Computed values

With PBEsol, we obtain for argon replacing gold at the 60-degree (1/2)⟨110⟩ dislocation in gold (space group Fm-3m) (dislocation with b = 1/2⟨110⟩ lying along ⟨110⟩ in the (111) slip plane, defect–image distance 8.7 Å along the line) a distance from Ar to its nearest atom (in the bulk) of 2.91 Å and a Löwdin charge of Ar (in the bulk) of 0.12 e.